Relaxed structures from a DFT study of In at the Σ7 (111) twist grain boundary in fcc Cu

They can include metastable forms and reference structures, such as a clean host or a free molecule. Learned potentials proposed many of the starting structures, and made any amorphous part.

A periodic cell (Cu272In), relaxed in r2SCAN with the first 42 atoms held:
273
Lattice="10.0342 5.7932 0 -10.0342 5.7932 0 0.9193 1.8469 27.0566" pbc="T T T"
Cu -2.649 2.04 0.041
Cu -4.966 2.892 0.038
Cu 1.723 2.892 0.038
Cu -0.711 3.716 0.015
Cu 5.978 3.716 0.015
Cu -7.898 6.226 0.034
Cu -1.209 6.226 0.034
Cu 5.481 6.226 0.034
Cu -5.994 7.833 0.041
Cu 0.696 7.833 0.041
Cu -1.621 8.685 0.038
Cu 2.634 9.509 0.015
Cu -0.296 1.278 0.087
Cu -3.052 4.601 0.088
Cu 3.637 4.601 0.088
Cu -5.489 5.315 0.107
Cu 1.201 5.315 0.107
Cu 7.89 5.315 0.107
Cu -3.64 7.071 0.087
Cu 3.049 7.071 0.087
Cu 0.293 10.394 0.088
Cu 1.228 2.668 24.914
Cu -2.705 5.989 24.91
Cu 3.984 5.988 24.91
Cu -4.551 7.746 24.891
Cu 2.138 7.746 24.891
Cu 8.828 7.746 24.891
Cu -2.117 8.461 24.914
Cu 4.572 8.461 24.914
Cu 0.64 11.782 24.91
Cu 3.565 3.552 24.982
Cu -0.69 4.374 24.962
Cu -5.063 5.232 24.956
Cu 1.626 5.232 24.956
Cu -6.964 6.836 24.963
Cu -0.274 6.836 24.963
Cu 6.415 6.836 24.963
Cu 0.22 9.345 24.982
Cu 6.91 9.345 24.982
Cu -4.034 10.167 24.962
Cu 2.655 10.167 24.962
Cu -1.718 11.024 24.956
Cu 2.632 1.784 2.115
Cu 0.25 2.63 2.107
Cu -2.136 3.434 2.104
Cu 4.553 3.432 2.108
Cu -4.519 4.264 2.128
Cu 2.17 4.26 2.129
Cu -6.94 5.095 2.108
Cu -0.248 5.096 2.11
Cu 6.441 5.094 2.116
Cu -9.316 5.939 2.126
Cu -2.624 5.942 2.126
Cu 4.066 5.938 2.126
Cu -5.021 6.749 2.129
Cu 1.67 6.746 2.128
Cu 8.358 6.747 2.133
Cu -0.71 7.578 2.119
Cu 5.98 7.576 2.116
Cu -3.093 8.423 2.112
Cu 3.597 8.421 2.105
Cu 1.206 9.225 2.105
Cu -1.176 10.056 2.135
Cu 1.196 1.512 4.172
Cu -1.187 2.336 4.176
Cu -3.57 3.159 4.173
Cu 3.117 3.153 4.178
Cu -5.966 3.991 4.166
Cu 0.724 3.991 4.173
Cu -1.664 4.819 4.169
Cu 5.022 4.813 4.179
Cu -4.052 5.647 4.179
Cu 2.637 5.637 4.179
Cu 9.323 5.643 4.19
Cu -6.449 6.469 4.173
Cu 0.247 6.47 4.18
Cu 6.932 6.468 4.186
Cu -2.142 7.306 4.182
Cu 4.548 7.301 4.172
Cu -4.53 8.127 4.181
Cu 2.16 8.124 4.169
Cu -0.227 8.95 4.186
Cu -2.621 9.784 4.186
Cu 1.673 10.607 4.169
Cu -0.242 1.232 6.24
Cu 1.674 2.881 6.235
Cu -0.709 3.713 6.234
Cu -3.085 4.541 6.221
Cu 3.59 4.522 6.239
Cu -5.487 5.366 6.223
Cu 1.204 5.36 6.238
Cu -7.892 6.2 6.219
Cu -1.179 6.197 6.237
Cu 5.499 6.188 6.243
Cu -3.575 7.02 6.245
Cu 3.111 7.003 6.221
Cu -5.967 7.839 6.244
Cu 0.731 7.846 6.245
Cu 7.41 7.849 6.244
Cu 5.026 8.672 6.221
Cu -4.056 9.5 6.249
Cu 2.631 9.501 6.22
Cu 0.244 10.328 6.247
Cu 7.889 5.364 6.253
Cu -1.664 8.675 6.25
Cu -4.489 4.26 8.243
Cu -6.952 5.121 8.241
Cu 3.571 8.352 8.242
Cu 0.236 2.609 8.3
Cu -2.133 3.429 8.301
Cu 4.542 3.415 8.313
Cu 2.152 4.246 8.302
Cu -0.225 5.085 8.299
Cu 6.456 5.082 8.315
Cu -2.601 5.919 8.293
Cu 4.062 5.886 8.293
Cu -5.006 6.739 8.31
Cu 1.676 6.725 8.303
Cu 8.36 6.745 8.314
Cu -7.411 7.576 8.298
Cu -0.702 7.569 8.311
Cu 5.976 7.56 8.308
Cu -3.102 8.397 8.315
Cu 1.196 9.222 8.312
Cu -1.191 10.047 8.317
Cu 0.703 11.718 8.294
Cu 1.181 1.511 10.357
Cu -1.179 2.32 10.388
Cu -3.51 3.1 10.387
Cu 3.099 3.153 10.385
Cu 0.72 3.977 10.372
Cu -1.646 4.801 10.359
Cu 5.032 4.784 10.366
Cu 2.625 5.603 10.363
Cu -3.989 5.666 10.363
Cu 0.243 6.446 10.379
Cu 6.954 6.446 10.388
Cu -6.442 6.543 10.381
Cu 4.543 7.208 10.36
Cu -2.143 7.304 10.363
Cu -4.533 8.132 10.396
Cu 2.084 8.07 10.395
Cu -0.256 8.927 10.394
Cu -2.625 9.771 10.388
In 4.065 9.772 10.393
Cu 1.606 10.629 10.363
Cu -0.73 11.414 10.369
Cu -3.039 4.48 12.42
Cu 3.647 4.489 12.418
Cu -7.878 6.241 12.391
Cu -1.197 6.229 12.39
Cu 5.513 6.215 12.398
Cu 3.06 6.945 12.419
Cu 9.762 6.946 12.412
Cu -3.615 6.968 12.42
Cu 0.285 10.273 12.427
Cu 1.631 2.872 12.459
Cu -0.688 3.711 12.456
Cu 1.211 5.33 12.465
Cu 7.912 5.327 12.48
Cu 0.702 7.835 12.501
Cu 7.417 7.829 12.501
Cu -5.966 7.853 12.502
Cu -1.721 8.661 12.474
Cu -4.031 9.513 12.471
Cu -5.451 5.364 12.564
Cu 4.986 8.622 12.558
Cu 2.619 9.509 12.558
Cu 2.628 2.4 14.609
Cu -1.739 3.255 14.6
Cu 0.69 4.075 14.574
Cu -3.664 4.961 14.648
Cu 3.029 4.962 14.643
Cu -5.509 6.601 14.641
Cu 1.181 6.576 14.602
Cu 7.881 6.578 14.609
Cu -0.723 8.183 14.617
Cu 1.583 9.034 14.648
Cu -5.091 9.059 14.606
Cu -2.656 9.87 14.586
Cu 4.037 9.867 14.626
Cu 0.27 1.641 14.651
Cu -1.233 5.678 14.672
Cu 5.459 5.686 14.682
Cu -3.084 7.437 14.662
Cu 3.613 7.441 14.658
Cu 5.994 8.186 14.659
Cu -0.313 10.75 14.654
Cu 2.118 11.462 14.671
Cu -0.267 2.997 16.676
Cu 2.119 3.804 16.673
Cu -2.188 4.628 16.701
Cu 4.5 4.635 16.704
Cu -6.464 5.465 16.7
Cu 0.227 5.46 16.681
Cu 6.92 5.464 16.686
Cu -4.083 6.305 16.706
Cu 2.605 6.307 16.695
Cu 9.301 6.306 16.698
Cu -8.376 7.116 16.698
Cu -1.693 7.113 16.703
Cu 5 7.118 16.713
Cu 0.687 7.937 16.701
Cu 7.393 7.943 16.702
Cu -5.999 7.953 16.698
Cu -3.617 8.793 16.682
Cu 3.074 8.787 16.698
Cu -1.225 9.593 16.678
Cu 5.468 9.598 16.696
Cu 1.158 10.425 16.712
Cu 1.171 2.712 18.746
Cu 1.653 5.193 18.748
Cu -2.176 8.504 18.749
Cu -3.13 3.533 18.762
Cu 3.555 3.537 18.757
Cu -0.739 4.365 18.751
Cu 5.95 4.368 18.753
Cu -5.036 5.193 18.76
Cu -2.651 6.018 18.761
Cu 4.037 6.021 18.761
Cu -6.95 6.848 18.76
Cu -0.262 6.842 18.758
Cu 6.432 6.845 18.76
Cu -4.563 7.681 18.754
Cu 2.126 7.677 18.758
Cu 8.822 7.679 18.754
Cu 4.515 8.505 18.759
Cu 0.212 9.326 18.759
Cu 2.606 10.16 18.762
Cu -1.69 10.986 18.75
Cu 0.697 11.814 18.761
Cu -1.695 3.261 20.819
Cu 0.698 4.095 20.812
Cu -3.604 4.917 20.824
Cu 3.084 4.918 20.821
Cu -1.219 5.74 20.819
Cu 5.471 5.742 20.819
Cu -5.521 6.577 20.817
Cu 1.167 6.575 20.815
Cu 7.859 6.576 20.815
Cu -3.13 7.402 20.811
Cu 3.559 7.401 20.814
Cu 10.251 7.402 20.811
Cu -7.434 8.231 20.82
Cu -0.745 8.228 20.819
Cu 5.946 8.229 20.823
Cu -5.042 9.056 20.817
Cu 1.647 9.054 20.821
Cu -2.647 9.888 20.813
Cu 4.042 9.888 20.819
Cu -0.26 10.71 20.821
Cu 2.127 11.535 20.821
Cu -0.246 2.998 22.865
Cu 2.135 3.828 22.891
Cu -2.164 4.63 22.89
Cu 4.524 4.631 22.889
Cu 0.216 5.476 22.88
Cu 6.906 5.476 22.879
Cu -4.092 6.306 22.867
Cu 2.597 6.306 22.867
Cu -8.386 7.115 22.871
Cu -1.697 7.114 22.871
Cu 4.993 7.114 22.872
Cu -6.01 7.959 22.885
Cu 0.679 7.958 22.885
Cu 7.37 7.958 22.886
Cu -3.592 8.791 22.864
Cu 3.098 8.791 22.867
Cu -1.21 9.621 22.891
Cu 5.48 9.621 22.893
Cu 1.18 10.424 22.89
Cu 3.561 11.27 22.881
Cu -0.747 12.099 22.867

A periodic cell (Cu272In), relaxed in r2SCAN with the first 42 atoms held:
273
Lattice="10.0342 5.7932 0 -10.0342 5.7932 0 0.9193 1.8469 27.0566" pbc="T T T"
Cu -2.649 2.04 0.041
Cu -4.966 2.892 0.038
Cu 1.723 2.892 0.038
Cu -0.711 3.716 0.015
Cu 5.978 3.716 0.015
Cu -7.898 6.226 0.034
Cu -1.209 6.226 0.034
Cu 5.481 6.226 0.034
Cu -5.994 7.833 0.041
Cu 0.696 7.833 0.041
Cu -1.621 8.685 0.038
Cu 2.634 9.509 0.015
Cu -0.296 1.278 0.087
Cu -3.052 4.601 0.088
Cu 3.637 4.601 0.088
Cu -5.489 5.315 0.107
Cu 1.201 5.315 0.107
Cu 7.89 5.315 0.107
Cu -3.64 7.071 0.087
Cu 3.049 7.071 0.087
Cu 0.293 10.394 0.088
Cu 1.228 2.668 24.914
Cu -2.705 5.989 24.91
Cu 3.984 5.988 24.91
Cu -4.551 7.746 24.891
Cu 2.138 7.746 24.891
Cu 8.828 7.746 24.891
Cu -2.117 8.461 24.914
Cu 4.572 8.461 24.914
Cu 0.64 11.782 24.91
Cu 3.565 3.552 24.982
Cu -0.69 4.374 24.962
Cu -5.063 5.232 24.956
Cu 1.626 5.232 24.956
Cu -6.964 6.836 24.963
Cu -0.274 6.836 24.963
Cu 6.415 6.836 24.963
Cu 0.22 9.345 24.982
Cu 6.91 9.345 24.982
Cu -4.034 10.167 24.962
Cu 2.655 10.167 24.962
Cu -1.718 11.024 24.956
Cu 2.631 1.785 2.117
Cu 0.248 2.63 2.107
Cu -2.14 3.433 2.104
Cu 4.549 3.433 2.107
Cu -4.523 4.264 2.13
Cu 2.167 4.263 2.132
Cu -6.942 5.096 2.111
Cu -0.251 5.095 2.111
Cu 6.437 5.095 2.113
Cu -9.318 5.941 2.126
Cu -2.628 5.941 2.127
Cu 4.062 5.94 2.128
Cu -5.024 6.749 2.13
Cu 1.667 6.747 2.129
Cu 8.355 6.747 2.13
Cu -0.714 7.577 2.117
Cu 5.976 7.578 2.117
Cu -3.097 8.423 2.11
Cu 3.594 8.423 2.107
Cu 1.204 9.226 2.105
Cu -1.179 10.056 2.132
Cu 1.194 1.511 4.176
Cu -1.193 2.335 4.172
Cu -3.578 3.16 4.176
Cu 3.112 3.158 4.182
Cu -5.972 3.994 4.174
Cu 0.718 3.99 4.176
Cu -1.674 4.816 4.172
Cu 5.015 4.816 4.178
Cu -4.06 5.648 4.184
Cu 2.631 5.644 4.184
Cu 9.317 5.644 4.183
Cu -6.453 6.471 4.18
Cu 0.238 6.468 4.177
Cu 6.925 6.469 4.18
Cu -2.15 7.305 4.18
Cu 4.541 7.305 4.177
Cu -4.536 8.129 4.179
Cu 2.154 8.128 4.171
Cu -0.235 8.95 4.178
Cu -2.628 9.785 4.18
Cu 1.669 10.609 4.171
Cu -0.246 1.23 6.232
Cu 1.67 2.878 6.239
Cu -0.72 3.711 6.231
Cu -3.107 4.54 6.233
Cu 3.581 4.535 6.243
Cu -5.497 5.368 6.239
Cu 1.194 5.36 6.236
Cu 7.88 5.365 6.242
Cu -7.889 6.193 6.233
Cu -1.196 6.192 6.234
Cu 5.49 6.193 6.24
Cu -3.587 7.024 6.243
Cu 3.105 7.021 6.235
Cu -5.975 7.846 6.247
Cu 0.716 7.844 6.234
Cu 7.401 7.849 6.236
Cu -1.676 8.675 6.242
Cu 5.015 8.678 6.233
Cu -4.066 9.505 6.243
Cu 2.624 9.505 6.229
Cu 0.233 10.328 6.234
Cu 0.225 2.606 8.294
Cu -2.157 3.434 8.294
Cu 4.53 3.427 8.311
Cu 2.144 4.243 8.301
Cu -4.536 4.26 8.287
Cu -6.933 5.09 8.291
Cu -0.24 5.084 8.293
Cu 6.445 5.09 8.306
Cu -2.629 5.918 8.292
Cu 4.054 5.912 8.299
Cu -5.022 6.741 8.313
Cu 1.668 6.729 8.29
Cu 8.349 6.749 8.297
Cu -7.414 7.559 8.308
Cu -0.718 7.564 8.298
Cu 5.962 7.571 8.3
Cu -3.116 8.401 8.307
Cu 3.574 8.398 8.287
Cu 1.185 9.221 8.289
Cu -1.203 10.047 8.301
Cu 0.699 11.713 8.279
Cu 1.161 1.511 10.348
Cu -1.667 4.811 10.343
Cu -2.164 7.3 10.349
Cu 2.125 8.083 10.33
Cu 4.088 9.78 10.321
Cu 1.64 10.632 10.31
Cu -0.747 11.432 10.338
Cu -1.215 2.34 10.368
Cu -3.584 3.143 10.362
Cu 3.091 3.121 10.379
Cu 0.706 3.977 10.362
Cu 5.014 4.805 10.358
Cu -4.051 5.626 10.355
Cu 2.618 5.596 10.352
Cu -6.446 6.455 10.391
Cu 0.241 6.451 10.365
Cu 6.924 6.473 10.369
Cu 4.516 7.293 10.355
Cu -4.554 8.123 10.384
Cu -0.258 8.926 10.365
Cu -2.638 9.778 10.375
Cu -0.698 3.724 12.444
Cu -3.033 4.489 12.403
Cu 3.636 4.46 12.407
Cu -1.222 6.225 12.375
Cu 5.491 6.224 12.38
Cu -7.932 6.326 12.413
Cu 3.069 6.871 12.412
Cu -3.615 6.979 12.399
Cu 9.719 6.98 12.397
Cu 5.057 8.651 12.447
Cu 0.168 10.314 12.369
Cu 1.616 2.903 12.454
Cu 1.188 5.333 12.459
Cu 7.862 5.347 12.456
Cu -5.401 5.366 12.477
Cu -5.969 7.841 12.487
Cu 0.643 7.802 12.487
Cu 7.408 7.842 12.478
Cu -1.743 8.663 12.462
Cu -4.047 9.514 12.454
In 2.628 9.517 12.514
Cu 0.294 1.631 14.633
Cu 2.643 2.4 14.593
Cu -1.721 3.247 14.59
Cu 0.701 4.072 14.572
Cu -3.623 4.962 14.644
Cu 3.042 4.97 14.633
Cu -5.487 6.591 14.61
Cu 1.188 6.575 14.604
Cu 7.898 6.579 14.591
Cu -3.074 7.435 14.647
Cu -0.725 8.184 14.614
Cu 6 8.185 14.619
Cu -5.078 9.056 14.597
Cu -2.644 9.874 14.571
Cu -0.291 10.747 14.65
Cu -1.21 5.677 14.662
Cu 5.472 5.688 14.665
Cu 3.62 7.445 14.655
Cu 4.105 9.883 14.666
Cu 2.143 11.473 14.703
Cu 1.569 9.025 14.753
Cu -0.253 2.993 16.668
Cu 2.134 3.808 16.663
Cu -2.168 4.625 16.697
Cu 4.513 4.636 16.693
Cu -6.446 5.468 16.711
Cu 0.238 5.455 16.682
Cu 6.934 5.464 16.673
Cu -4.073 6.302 16.695
Cu 2.617 6.311 16.692
Cu 9.314 6.308 16.69
Cu -8.364 7.125 16.701
Cu -1.687 7.107 16.698
Cu 5.015 7.12 16.7
Cu 0.685 7.924 16.731
Cu 7.405 7.941 16.685
Cu -5.985 7.951 16.683
Cu -3.603 8.791 16.67
Cu 3.095 8.789 16.72
Cu -1.211 9.592 16.672
Cu 5.497 9.592 16.7
Cu 1.168 10.435 16.743
Cu 1.181 2.717 18.744
Cu 3.566 3.538 18.748
Cu 5.961 4.367 18.743
Cu 1.663 5.195 18.745
Cu -4.553 7.679 18.745
Cu 8.831 7.679 18.748
Cu -2.167 8.502 18.743
Cu -1.68 10.985 18.743
Cu -3.115 3.53 18.76
Cu -0.729 4.362 18.751
Cu -5.024 5.19 18.761
Cu -2.644 6.014 18.757
Cu 4.049 6.021 18.754
Cu -0.26 6.836 18.766
Cu 6.443 6.845 18.75
Cu -6.94 6.85 18.759
Cu 2.136 7.677 18.766
Cu 4.529 8.502 18.763
Cu 0.218 9.325 18.77
Cu 2.616 10.161 18.776
Cu 0.704 11.82 18.768
Cu -1.688 3.26 20.819
Cu 0.705 4.097 20.811
Cu -3.597 4.915 20.823
Cu 3.091 4.919 20.816
Cu -1.215 5.738 20.82
Cu 5.479 5.741 20.813
Cu -5.514 6.577 20.815
Cu 1.172 6.575 20.818
Cu 7.866 6.576 20.81
Cu -3.124 7.401 20.807
Cu 3.567 7.4 20.815
Cu 10.258 7.406 20.812
Cu -7.427 8.233 20.817
Cu -0.741 8.228 20.822
Cu 5.955 8.227 20.822
Cu -5.035 9.055 20.811
Cu 1.654 9.053 20.828
Cu -2.641 9.888 20.808
Cu 4.051 9.887 20.824
Cu -0.254 10.712 20.823
Cu 2.133 11.538 20.825
Cu -0.242 2.999 22.866
Cu 2.139 3.829 22.89
Cu -2.161 4.629 22.89
Cu 4.528 4.631 22.886
Cu 0.219 5.476 22.88
Cu 6.91 5.476 22.877
Cu -4.088 6.306 22.866
Cu 2.6 6.305 22.867
Cu -8.382 7.116 22.872
Cu -1.695 7.113 22.871
Cu 4.997 7.112 22.871
Cu -6.006 7.96 22.883
Cu 0.681 7.958 22.887
Cu 7.374 7.957 22.885
Cu -3.589 8.791 22.862
Cu 3.102 8.79 22.869
Cu -1.207 9.621 22.891
Cu 5.484 9.62 22.894
Cu 1.183 10.425 22.892
Cu 3.565 11.27 22.882
Cu -0.744 12.1 22.866

A periodic cell (Cu272In), relaxed in r2SCAN with the first 42 atoms held:
273
Lattice="10.0342 5.7932 0 -10.0342 5.7932 0 0.9193 1.8469 27.0566" pbc="T T T"
Cu -2.649 2.04 0.041
Cu -4.966 2.892 0.038
Cu 1.723 2.892 0.038
Cu -0.711 3.716 0.015
Cu 5.978 3.716 0.015
Cu -7.898 6.226 0.034
Cu -1.209 6.226 0.034
Cu 5.481 6.226 0.034
Cu -5.994 7.833 0.041
Cu 0.696 7.833 0.041
Cu -1.621 8.685 0.038
Cu 2.634 9.509 0.015
Cu -0.296 1.278 0.087
Cu -3.052 4.601 0.088
Cu 3.637 4.601 0.088
Cu -5.489 5.315 0.107
Cu 1.201 5.315 0.107
Cu 7.89 5.315 0.107
Cu -3.64 7.071 0.087
Cu 3.049 7.071 0.087
Cu 0.293 10.394 0.088
Cu 1.228 2.668 24.914
Cu -2.705 5.989 24.91
Cu 3.984 5.988 24.91
Cu -4.551 7.746 24.891
Cu 2.138 7.746 24.891
Cu 8.828 7.746 24.891
Cu -2.117 8.461 24.914
Cu 4.572 8.461 24.914
Cu 0.64 11.782 24.91
Cu 3.565 3.552 24.982
Cu -0.69 4.374 24.962
Cu -5.063 5.232 24.956
Cu 1.626 5.232 24.956
Cu -6.964 6.836 24.963
Cu -0.274 6.836 24.963
Cu 6.415 6.836 24.963
Cu 0.22 9.345 24.982
Cu 6.91 9.345 24.982
Cu -4.034 10.167 24.962
Cu 2.655 10.167 24.962
Cu -1.718 11.024 24.956
Cu 2.635 1.785 2.115
Cu 0.252 2.631 2.109
Cu -2.135 3.434 2.106
Cu 4.553 3.435 2.106
Cu -4.518 4.264 2.131
Cu 2.17 4.264 2.131
Cu -6.938 5.096 2.111
Cu -0.248 5.097 2.111
Cu 6.442 5.097 2.114
Cu -9.314 5.941 2.128
Cu -2.623 5.943 2.126
Cu 4.066 5.941 2.127
Cu 1.671 6.749 2.129
Cu 8.36 6.749 2.132
Cu -5.019 6.75 2.129
Cu -0.709 7.58 2.116
Cu 5.981 7.578 2.117
Cu -3.092 8.425 2.108
Cu 3.599 8.424 2.107
Cu 1.209 9.227 2.105
Cu -1.174 10.058 2.133
Cu 1.202 1.514 4.177
Cu -1.183 2.337 4.179
Cu -3.568 3.161 4.179
Cu 3.118 3.161 4.176
Cu -5.963 3.994 4.173
Cu 0.724 3.995 4.176
Cu -1.666 4.82 4.173
Cu 5.023 4.818 4.177
Cu -4.051 5.649 4.181
Cu 2.638 5.646 4.181
Cu 9.327 5.647 4.189
Cu -6.446 6.472 4.176
Cu 0.246 6.474 4.177
Cu 6.936 6.473 4.184
Cu -2.14 7.31 4.176
Cu 4.551 7.306 4.176
Cu -4.528 8.132 4.174
Cu 2.164 8.13 4.172
Cu -0.225 8.956 4.18
Cu -2.619 9.789 4.181
Cu 1.678 10.61 4.174
Cu -0.23 1.232 6.243
Cu 1.677 2.887 6.234
Cu -0.712 3.717 6.238
Cu -3.096 4.541 6.235
Cu 3.592 4.537 6.237
Cu -5.484 5.368 6.232
Cu 1.205 5.368 6.236
Cu 7.895 5.369 6.248
Cu -7.877 6.195 6.233
Cu -1.181 6.2 6.23
Cu 5.505 6.196 6.24
Cu -3.573 7.028 6.233
Cu 3.118 7.021 6.232
Cu -5.964 7.85 6.234
Cu 0.733 7.852 6.236
Cu 7.417 7.851 6.247
Cu -1.662 8.681 6.24
Cu 5.029 8.677 6.235
Cu -4.053 9.509 6.241
Cu 2.639 9.506 6.232
Cu 0.249 10.332 6.244
Cu 0.235 2.616 8.298
Cu -2.148 3.44 8.311
Cu 4.543 3.43 8.302
Cu -4.527 4.258 8.29
Cu 2.156 4.257 8.296
Cu -6.916 5.091 8.286
Cu -0.224 5.096 8.295
Cu 6.464 5.092 8.306
Cu -2.605 5.924 8.278
Cu 4.072 5.909 8.291
Cu -5.005 6.749 8.289
Cu 1.69 6.742 8.295
Cu 8.375 6.748 8.312
Cu -7.407 7.578 8.287
Cu -0.694 7.577 8.293
Cu 5.984 7.573 8.309
Cu -3.099 8.406 8.3
Cu 3.591 8.391 8.284
Cu 1.21 9.228 8.304
Cu -1.182 10.051 8.309
Cu 0.727 11.711 8.299
Cu 1.173 1.522 10.343
Cu -4.008 5.637 10.307
Cu 2.64 5.615 10.348
Cu -6.456 6.496 10.322
Cu -2.119 7.312 10.331
Cu 4.538 7.277 10.345
Cu 4.06 9.742 10.319
Cu -1.203 2.345 10.382
Cu -3.584 3.149 10.396
Cu 3.102 3.148 10.374
Cu 0.723 3.99 10.364
Cu -1.641 4.821 10.353
Cu 5.037 4.803 10.35
Cu 0.277 6.469 10.362
Cu 6.955 6.469 10.376
Cu -4.537 8.132 10.371
Cu 2.155 8.112 10.367
Cu -0.219 8.941 10.375
Cu -2.614 9.78 10.374
Cu 1.693 10.608 10.358
Cu -0.704 11.42 10.363
Cu -2.947 4.493 12.445
Cu 3.656 4.513 12.403
Cu 5.52 6.207 12.376
Cu -7.958 6.282 12.381
Cu -1.146 6.251 12.378
Cu 3.065 6.937 12.399
Cu -3.517 7.039 12.36
Cu 9.733 6.975 12.402
Cu -1.679 8.696 12.449
Cu 0.302 10.291 12.408
Cu 1.64 2.895 12.455
Cu -0.661 3.713 12.452
In -5.46 5.346 12.511
Cu 1.226 5.334 12.457
Cu 7.915 5.339 12.464
Cu 0.721 7.84 12.478
Cu 7.405 7.841 12.486
Cu -5.973 7.914 12.499
Cu 4.967 8.571 12.461
Cu 2.615 9.441 12.454
Cu -4.02 9.525 12.457
Cu 0.273 1.63 14.641
Cu 2.622 2.406 14.615
Cu -1.741 3.241 14.589
Cu 0.682 4.073 14.574
Cu 3.018 4.951 14.635
Cu 1.165 6.57 14.591
Cu 7.872 6.574 14.595
Cu -0.732 8.172 14.602
Cu 5.971 8.181 14.619
Cu 1.58 9.035 14.61
Cu -5.09 9.068 14.604
Cu -2.657 9.864 14.571
Cu -0.316 10.743 14.636
Cu -3.661 4.937 14.693
Cu -1.253 5.666 14.655
Cu 5.453 5.685 14.666
Cu -5.512 6.628 14.729
Cu -3.099 7.426 14.655
Cu 3.59 7.411 14.652
Cu 4.008 9.814 14.676
Cu 2.122 11.465 14.669
Cu -0.271 2.987 16.669
Cu 2.109 3.804 16.676
Cu -2.186 4.619 16.707
Cu 4.493 4.64 16.699
Cu -6.472 5.455 16.722
Cu 0.216 5.456 16.673
Cu 6.911 5.459 16.673
Cu -4.082 6.3 16.733
Cu 2.592 6.297 16.692
Cu 9.294 6.299 16.686
Cu -8.378 7.111 16.697
Cu -1.699 7.106 16.694
Cu 4.99 7.117 16.7
Cu 0.678 7.934 16.685
Cu 7.382 7.939 16.684
Cu -6.008 7.967 16.723
Cu -3.624 8.787 16.676
Cu 3.054 8.769 16.706
Cu -1.232 9.588 16.665
Cu 5.461 9.586 16.71
Cu 1.152 10.417 16.698
Cu 1.167 2.706 18.745
Cu -0.739 4.358 18.75
Cu 5.944 4.365 18.746
Cu 1.644 5.19 18.749
Cu 6.425 6.842 18.749
Cu 8.815 7.674 18.745
Cu -2.182 8.499 18.742
Cu 0.204 9.321 18.75
Cu -1.697 10.981 18.74
Cu -3.133 3.527 18.763
Cu 3.549 3.541 18.764
Cu -5.04 5.188 18.774
Cu -2.65 6.012 18.767
Cu 4.03 6.021 18.757
Cu -6.955 6.845 18.768
Cu -0.268 6.838 18.752
Cu -4.567 7.68 18.765
Cu 2.115 7.671 18.757
Cu 4.506 8.499 18.762
Cu 2.596 10.153 18.765
Cu 0.69 11.808 18.753
Cu -1.697 3.256 20.817
Cu 0.696 4.09 20.812
Cu -3.605 4.913 20.828
Cu 3.08 4.919 20.823
Cu -1.219 5.736 20.819
Cu 5.467 5.74 20.814
Cu -5.524 6.576 20.824
Cu 1.162 6.572 20.816
Cu 7.855 6.573 20.808
Cu -3.131 7.399 20.813
Cu 3.553 7.4 20.814
Cu 10.247 7.398 20.806
Cu -7.437 8.23 20.822
Cu -0.749 8.226 20.814
Cu 5.942 8.225 20.821
Cu -5.045 9.055 20.82
Cu 1.641 9.05 20.82
Cu -2.651 9.885 20.807
Cu 4.037 9.885 20.823
Cu -0.265 10.707 20.815
Cu 2.121 11.532 20.822
Cu -0.247 2.995 22.864
Cu 2.134 3.828 22.892
Cu -2.164 4.628 22.89
Cu 4.524 4.631 22.889
Cu 0.215 5.474 22.88
Cu 6.904 5.475 22.876
Cu -4.093 6.305 22.869
Cu 2.594 6.306 22.868
Cu -8.388 7.114 22.871
Cu -1.698 7.112 22.87
Cu 4.99 7.113 22.87
Cu -6.012 7.959 22.887
Cu 0.676 7.957 22.885
Cu 7.368 7.956 22.884
Cu -3.593 8.791 22.864
Cu 3.095 8.79 22.868
Cu -1.212 9.619 22.888
Cu 5.479 9.619 22.894
Cu 1.177 10.422 22.889
Cu 3.559 11.269 22.883
Cu -0.749 12.097 22.863
